DFT results

r²SCAN+SOC run on BaRh3Zn2 (P6/mmm), (0001) plane strained biaxially by -3.6% finished: strain-induced change in total energy = 32.47 meV/atom, average in-plane normal stress (+ tensile, − compressive) = -8.582 GPa